First-principles data

Within HSE06 hybrid DFT, Rb2Sn2S3 (P21/c) is found to have a computed bandgap of 2.48 eV.
2H-LiNbS2 (P63/mmc, No. 194) was studied in HSE06 hybrid DFT, where its computed bandgap equals 1.13 eV.
MnWO4 (P2/c) was studied in HSE06 hybrid DFT, where its computed bandgap equals 3.09 eV.
Hf3SnO8 (P1, No. 1) was studied in HSE06 hybrid DFT, where its computed bandgap equals 5.41 eV.